Calculated properties

Task: estimate the r2SCAN on HSE06 geometries result for a Ga atom occupying a Zr lattice site in baddeleyite (zirconia) (charge +1, spin 1, about C1 symmetry, nucleus: O with 3 Zr at 2.03 to 2.18 Å, 2.89 Å from the atom with the most spin) (remark: a lower, rearranged state exists; in a test radical the isotropic part was over 25% off the all-electron value).
Answer: isotropic ¹⁷O hyperfine coupling a -3.13 MHz and axial ¹⁷O hyperfine coupling b (A∥ = a + 2b) -3.08 MHz

Task: estimate the r2SCAN on HSE06 geometries result for an Al vacancy defect adjacent to a Hf atom occupying an Al lattice site in θ-alumina (C2/m) (charge 0, spin 1, on the Al site with 4 O at a mean 1.77 Å and the Al site with 4 O at a mean 1.77 Å, about Cs symmetry, nucleus: O with 3 Al at 1.77 to 1.89 Å, 2.49 Å from the atom with the most spin, mean of 2 alike) (remark: the ground state is unsure; in a test radical the isotropic part was over 25% off the all-electron value).
Answer: isotropic ¹⁷O hyperfine coupling a -14.9 MHz and axial ¹⁷O hyperfine coupling b (A∥ = a + 2b) -10.2 MHz

Task: estimate the DFT-HSE06 result for an interstitial K atom adjacent to a Ge atom occupying a Si lattice site in quartz (silica) (P3221) (charge 0, spin 1/2, about C1 symmetry, nucleus: O with 1 Si at 1.60 Å, 1 Ge at 1.86 Å and 1 K at 2.46 Å, 1.86 Å from the atom with the most spin) (remark: this charge is never the stable one).
Answer: isotropic ¹⁷O hyperfine coupling a -52.2 MHz, axial ¹⁷O hyperfine coupling b (A∥ = a + 2b) -6.77 MHz, quadrupole coupling eQVzz/h of ¹⁷O -6.28 MHz, field-gradient asymmetry η 0.27, net spin on the atom (in its Voronoi cell) 0.045 electrons and net s spin on the atom (in its PAW sphere) 0.006 electrons

Task: estimate the DD-PBE0 on HSE06 geometries result for a Sc atom occupying a Hf lattice site in ferroelectric orthorhombic hafnium oxide (charge 0, spin 1/2, about C1 symmetry, nucleus: O with 2 Hf at 2.02 to 2.11 Å and 1 Sc at 2.16 Å, 2.68 Å from the atom with the most spin) (remark: a lower, rearranged state exists; the electron may be partly the host's own).
Answer: isotropic ¹⁷O hyperfine coupling a -5.45 MHz, axial ¹⁷O hyperfine coupling b (A∥ = a + 2b) -7.70 MHz and net spin on the atom (in its Voronoi cell) 0.043 electrons

Task: estimate the DD-PBE0 on HSE06 geometries result for a F atom occupying an O lattice site adjacent to an Al atom occupying a Zr lattice site in HfZrO4 (HZO) (Pc) (polar orthorhombic phase, Hf and Zr in alternate (001) planes, charge +1, spin 1/2, on the O site with 2 Hf and 1 Zr at a mean 2.11 Å, about C1 symmetry, nucleus: O with 1 Al at 1.89 Å, 1 Hf at 2.30 Å and 1 Zr at 2.60 Å, with the most spin) (remark: a lower, rearranged state exists).
Answer: isotropic ¹⁷O hyperfine coupling a -46.9 MHz, axial ¹⁷O hyperfine coupling b (A∥ = a + 2b) -107 MHz, quadrupole coupling eQVzz/h of ¹⁷O -10.9 MHz and net spin on the atom (in its Voronoi cell) 0.690 electrons

Q: What does r2SCAN on HSE06 geometries give for F on O's site next to a vacancy of Mg in MgO (Fm-3m) (charge +2, spin 3/2, about C2v symmetry, nucleus: O with 6 Mg at 2.08 to 2.14 Å, 5.12 Å from the atom with the most spin, mean of 2 alike) (remark: HSE06, which gave the structure, may spread the hole too far; in a test radical the isotropic part was over 25% off the all-electron value)?
A: The isotropic ¹⁷O hyperfine coupling a is -1.36 MHz and the axial ¹⁷O hyperfine coupling b (A∥ = a + 2b) is -2.03 MHz.